Simulation summary

Task: estimate the PBEsol result for the (10-10) surface plane of Mg6AuBi2 [P-62m] (19.8 Å slab).
Answer: electron work function 3.73 eV

Task: estimate the r2SCAN+SOC result for the (11-20) surface plane of In2CuAu3Sn3 [P3m1] (9.2 Å slab).
Answer: electron work function 4.42 eV

Task: estimate the PBEsol result for the (100) surface plane of TiIr2Ga [I4/mmm] (6.1 Å slab).
Answer: electron work function 4.64 eV

Task: estimate the HSEsol result for the (100) surface plane of TaNb6Mo2 [C2/m] (9.7 Å slab).
Answer: electron work function 3.79 eV

Task: estimate the PBEsol result for the (101) surface plane of CaLa2Pt2 [P4/mbm] (14.4 Å slab).
Answer: electron work function 2.89 eV

Task: estimate the HSE06 result for the (100) surface plane of Ti3MoN2 [C2/m] (8.5 Å slab).
Answer: electron work function 3.22 eV

Task: estimate the r2SCAN result for the (100) surface of BaAu2GaSi [P4/nmm] (4.5 Å film) (remark: doubtful).
Answer: electron work function 2.85 eV

Task: estimate the PBEsol result for the (0001) surface of ZrTi6Ge4 [R-3m] (7.0 Å film).
Answer: electron work function 4.67 eV

Q: What does LDA give for a thin (110)-oriented layer of Ta8Zn (roughly 14 Å in thickness, outermost Ta sites occupied by Nb)?
A: The electron work function is 4.87 eV.

Task: estimate the HSEsol result for a (110) film of Co2GaAl (about 8 Å thick, with Mn for the outermost Al) (remark: doubtful).
Answer: electron work function 4.77 eV

Task: estimate the r2SCAN+rVV10 result for the (11-20) surface plane of Sr2P [R-3m] (11.1 Å slab).
Answer: electron work function 2.59 eV

Task: estimate the HSE06 result for the (101) surface plane of MgSc5Ni4 [P4/mmm] (12.4 Å slab).
Answer: electron work function 3.75 eV